Compound, Symmetry, System, Method, Remark, Result
180° domain wall on (010) in polar orthorhombic (Pca21) HfO₂, -, "Pbca-like wall (tetragonal pattern reversed, polar layers in register), -1% biaxial strain across the polar axis", HSE06 on r2SCAN+rVV10 geometries, not checked against measurements, "wall energy -39.2 mJ/m²; DW motion barrier for a uniform one-step displacement of the whole wall, O confined to its cation tetrahedron 499.8 mJ/m²"
the reaction CH3N(CH3)CH2CN(CH3)CH3* → CH3N(CH2)CH2CN(CH3)CH3* + H* on Co(0001), -, -, harmonic transition-state theory on RPBE//rev-vdW-DF2, -, log10 k_fwd (s⁻¹) at 200 °C 3.9; log10 k_fwd (s⁻¹) at 300 °C 5.4; log10 k_fwd (s⁻¹) at 400 °C 6.5; base-10 logarithm of the per-site reverse rate constant in s⁻¹ at 300 °C and unit coverages 6.1
single N-for-O substitution in an amorphous InGaZnO₄ model obtained by cooling at 3 K ps⁻¹, -, "fourfold-coordinated O site, originally 1.85 Å from Ga, 1.97 and 2.14 Å from two Zn, 2.21 Å from In, Fermi level at the bottom of the conduction band, ½N₂ and ½O₂ as references", HSE06, "a learned potential made the glass; not checked against measurements, and a related check on crystals missed; one site in one model; includes a lasting rearrangement of the glass", formation energy in charge state +1 5.86 eV
a regular O atom near the interface of SiO2 on the polar faces of 4H-SiC, -, "0.9 Å into the amorphous SiO2 from interface 1, the Si face, (0001), of 4H-SiC against SiO2, total charge +1, reaction: H in a bond of the channel → H on the interface's O", HSE06, one path at one site in one model; not checked against measurements, forward activation energy 0.58 eV; reverse barrier 1.58 eV; energy change of the reaction (products minus reactants) -1.00 eV
clean (111) facet of Rh, -, "reaction aniline → C6H6N* + H* (by C-H scission), slab cell with a surface area of 0.99 nm²", optB88-vdW//r2SCAN+rVV10, not checked against measurements; its electronic state is in doubt; r2SCAN+rVV10's magnetism here may be an artefact, "reaction energy with the products still adsorbed, referenced to the separated reactants -1.77 eV"
the gas-phase reaction AlMeCl2(OMe2) → AlMeCl2 + Me2O, -, -, a collision-limit estimate on ωB97M-V//PBE0-D3(BJ), not checked against measurements, "log10 k_∞ (s⁻¹), upper bound, 200 °C 5.2; log10 k_∞ (s⁻¹), upper bound, 300 °C 7.4; log10 k_∞ (s⁻¹), upper bound, 400 °C 8.9"
"CH₃CCH₂ adsorbed at the Ni-terminated (100) face of δ-Ni₂Si, with axes b < a < c", -, -, RPBE//rev-vdW-DF2, the same calculation in rev-vdW-DF2 missed its lab check, formation energy w.r.t. CH₄(g) + H₂(g) 3.35 eV
a-InGaZnO (In:Ga:Zn = 3:1:2), -, "O atom (bonded to 1 In and 2 Zn; 3.43 Å from the defect) at an O vacancy (charge 0; the missing O was bonded to 1 In, 1 Ga and 2 Zn; nearest metals Ga at 1.7 Å, In at 1.9 Å, Zn at 2.4 Å, Zn at 2.9 Å and Zn at 2.9 Å)", HSE06 on r2SCAN geometries, such values missed their lab check; a learned potential made the glass; includes a lasting rearrangement of the glass, nuclear quadrupole coupling constant C_Q of ¹⁷O 5.12 MHz
single Ru adatom on 1 ML pseudomorphic Zn/Cu(111), -, -, r2SCAN+rVV10, "the adatom is metastable, as it's lower once it enters or rearranges the surface; functionals disagree on its spin; the added element's arrangement is assumed", shortest distance to an Zn atom at the most stable adsorption site 2.28 Å; height above the topmost atom of the clean surface at the most stable adsorption site 1.64 Å; Bader partial charge at the energetically preferred site -0.38 e; absolute Hirshfeld spin moment of the adatom at its most stable site 1.05 μB
AlScCu₂, Fm3̄m, r2SCAN lattice parameters and atomic positions, LAK + Boltzmann transport with a constant mean free path, the same calculation in r2SCAN missed its lab check, "normal Hall coefficient at 295 K (low field, negative for n-type conduction) 2.86 ×10⁻¹⁰ m³/C"
α-TeO2, P41212, "interstitial Zn, in the growth that favours it most, with chemical potentials relative to the elements of -1.99 eV for Zn", r2SCAN with HSE06 band edges, a lower state may be missing; not checked against measurements, "defect formation energy ΔH_D,q (q = +2, E_F = E_V) -2.26 eV; defect formation energy ΔH_D,q (q = +1, E_F = E_V) 1.04 eV; defect formation energy ΔH_D,q (q = 0, E_F = E_V) 2.97 eV; defect formation energy at mid-gap 1.91 eV"
elemental iron, Im3̄m, "interstitial C (Cᵢ) diffusion, ferromagnetic, highest transition state on the 3D diffusion path, C with 4 Fe neighbors", RPBE, "rough, from a coarse k-mesh", relaxation volume 11.0 Å3
gas-phase reaction Sb(OEt)3 → SbH(OEt)2 + MeCHO, -, -, transition-state theory on ωB97M(2)//PBE0-D3(BJ), not checked against measurements, log10 of the HPL rate constant k∞ in s⁻¹ at 200 °C -8.2; log10 of the HPL rate constant k∞ in s⁻¹ at 300 °C -4.5; log10 of the HPL rate constant k∞ in s⁻¹ at 400 °C -1.9
"polar orthorhombic (Pca21) HfO₂ with 75% Zr on the cation sites, the dopants filling adjacent cation planes in turn, normal to the a axis", -, "mechanically free, Zr₂₄Hf₈O₆₄ cell, monodomain, long axis as 1, polarization as 3, sign of P taken from the fluorite reference", HSE06, not checked against measurements, "piezo coefficient d33 -1.7 pm/V; piezo coefficient d31 -4.1 pm/V; piezo coefficient d32 -2.2 pm/V; piezo coefficient d15 -3.7 pm/V; piezo coefficient d24 6.7 pm/V; thin-film piezoelectric coefficient d33,f along c, substrate-clamped -3.44 pm/V"
interstitial fluorine in amorphous indium gallium zinc oxide (In:Ga:Zn = 4:2:3), -, "fluoride site in the -1 state, F–cation distances 2.00 Å (Zn), 2.24 Å (In), 2.25 Å (In), E_F at the CB edge, vs. ½F₂", HISS, a learned potential made the glass; not checked against measurements; one site in one model, formation energy in charge state -1 -3.50 eV
AlH₂(N(CH₃)₂) surface species on Al-terminated Al₃Ta(110), -, -, optB88-vdW//rev-vdW-DF2, the same calculation in rev-vdW-DF2 missed its lab check, "adsorbate binding energy (negative = attractive) -2.43 eV; formation energy relative to Al(s), CH₄(g), NH₃(g) and H₂(g) -0.28 eV"